Simulation summary

Compound; Space group; Method; Compression modulus [GPa]
PdPtScZn; #119; MACE-MPA-0 (machine-learned potential); 142
Lu10NP; #10; r2SCAN; 54
MgCdGe2P4; I-4; PET-OMAD-S (machine-learned potential); 70
Al4CuMg; #12; EAM (force field); 101